Computed values

| Formula | System | Theory | Remark | P–As distance to the 4 nearest As neighbors [Å] |
|---|---|---|---|---|
| cubic BAs | P-on-B substitution, uncharged | PBEsol | rough, as its electronic state depends on the k-points | 2.35 |